DFT results

crystal & symmetry & case & method & remark & result \\
\hline
thermal ALD of Ir on Ir(111) from Ir(C2H4)2(acac), then O2, then CH3OH & - & doses: 10 Pa for 2 s then 100 Pa for 10 s then 100 Pa for 10 s, with 5 s purges, acac: acetylacetonate & a mean-field microkinetic model on rev-vdW-DF2 (worse than guessing on published processes) & this model missed its lab check; depends on steps whose barriers are unknown; the model has no sink for the precursor's carbon, so any that stays limits growth; self-limited growth & net Ir GPC at 200 °C 1.0 atoms/nm²; net Ir GPC at 300 °C 0.86 atoms/nm² \\
free-standing HfO₂ slab (parent phase: polar orthorhombic Pca21, orientation: (111), cation layers: 5) & - & polar along c, each face carrying 1 H₂O per 45 Å² cell, with 1 H⁺ fewer on the positive face and 1 more on the negative face & r²SCAN on r²SCAN+rVV10 geometries & not checked against measurements & E_surf (mean of both faces, relative to the crystal and free H2O at 0 K) 0.82 J m⁻²; relative energy (references: bulk monoclinic P21/c and free H₂O, 0 K) 291.1 meV per cation; energy of the parent bulk crystal relative to the bulk monoclinic (P21/c) phase 61.7 meV per cation; H₂O uptake energy per cell with respect to the clean slab (negative values favor uptake) -3.831 eV \\
gas-phase dissociation AlCl2(OMe) → AlCl(OMe) + Cl & - & - & r²SCAN-D4//ωB97X-D3(BJ) & not checked against measurements & bond dissociation energy D_0 4.94 eV \\
isolated neutral H–Au diatomic system & - & lowest state identified, spin-unrestricted SCF & scalar-relativistic r²SCAN & - & number of spin-up minus spin-down electrons with the atoms 0.7 Å apart 0.00; number of spin-up minus spin-down electrons with the atoms 0.8 Å apart 0.00; number of spin-up minus spin-down electrons with the atoms 0.9 Å apart 0.00; number of spin-up minus spin-down electrons with the atoms 1 Å apart 0.00; number of spin-up minus spin-down electrons with the atoms 1.1 Å apart 0.00; number of spin-up minus spin-down electrons with the atoms 1.2 Å apart 0.00 \\
step in which adsorbed CCHCH₂CO and adsorbed O react to give adsorbed CCHCHCO and adsorbed OH on Ru(0001) & - & - & RPBE//rev-vdW-DF2 & - & activation barrier from reactants adsorbed at infinite separation 1.31 eV \\
β-silicon nitride & - & Rh substitutional on Si, total spin moment of 2 μB in the -1 charge state and 3 μB in the -2 charge state & r²SCAN + one-dimensional multiphonon theory with HSE06 coupling & such values missed their lab check badly, and real capture can be far faster & electron capture cross section by direct multiphonon emission at 300 K for the defect in charge state -1 4.7e-22 cm² \\
Zn on Ge's site in free-standing monolayer GeSe (puckered) & - & - & r²SCAN+rVV10 & - & equilibrium charge state at midgap 0.00 e \\
aqueous reaction Si(OH)2(OSiH3)(C(CH3)3) + HF → SiF(OH)2(C(CH3)3) + SiH3(OH) & - & in pure water, 1 M undissociated molecules, continuum solvation only & r²SCAN-D4/SMD//B3LYP-D4 & checked against only a few measurements; the continuum hydrates HF too weakly & reaction free energy at 25 °C -37.5 kJ/mol \\
sapphire (aluminum oxide) & - & F substitutional on O paired with a vacancy on the Al sublattice, minimum-energy configuration at every charge state & HSE06 & the supercell may bias an open shell's anisotropy; its two charges lie on unlike sites or axes; not checked against measurements & (-1/-2) charge transition level above the VBM at -1.5% hydrostatic volume change 1.743 eV; (-1/-2) charge transition level above the VBM at +1.5% hydrostatic volume change 1.706 eV; (-1/-2) charge transition level above the VBM at -2% biaxial strain in the (001) plane 1.630 eV; (-1/-2) charge transition level above the VBM at +2% biaxial strain in the (001) plane 1.630 eV; thermodynamic transition level (-1/-2) relative to the valence band maximum, uniaxial stress along [100] giving -1% strain, energetically preferred orientation 1.701 eV; thermodynamic transition level (-1/-2) relative to the valence band maximum, uniaxial stress along [100] giving +1% strain, energetically preferred orientation 1.704 eV \\
Ga₅Mg₂ & I4/mmm, no. 139 & r2SCAN-relaxed structure & LAK + Boltzmann transport with a constant mean free path & not checked against measurements & transverse ordinary magnetoresistance Δρ/ρ_0 (three-axis mean, B × mean free path = 100 T·nm) 3.2 %; transverse ordinary magnetoresistance Δρ/ρ_0 (three-axis mean, B × mean free path = 1000 T·nm) 66 %; orbital Δρ/ρ (B ∥ I, three-axis average, Bℓ = 100 T nm) 1.3 %; orbital Δρ/ρ (B ∥ I, three-axis average, Bℓ = 1000 T nm) 22 % \\
aqueous half-reaction [RuF(OH)4(H2O)]⁻ + e⁻ ⇌ [RuF(OH)4(H2O)]²⁻ & - & - & ωB97M-V/SMD//B3LYP-D4 with 12 explicit outer waters & the method's mean absolute error on like measurements is 0.19 V; a structure keeps a stray imaginary mode & standard potential E° vs. SHE 0.15 V \\
non-crystalline SiCN hydrogenated to 39 at.% H (cell formula Si₃₆N₂₂C₂₈H₅₄) & - & reaction Si-H + H2O → Si-OH + H2 of one molecule with one Si-H bond, at one 1.49 Å bond picked as typical, with the attacked Si bonded to 1 H and 3 C, and the leaving H to 1 Si, with the molecule beside it, before it reacts & r²SCAN+rVV10 & the glass is a bond-switching model & leaving-group distance d(Si–H_lg) at the attacked Si 1.50 Å; Si···O separation of the attacked centre and the guest molecule's O 3.71 Å; internuclear distance r from the transferred H to the O of the attacking molecule 0.97 Å; distance between the leaving H and the transferred H 1.83 Å \\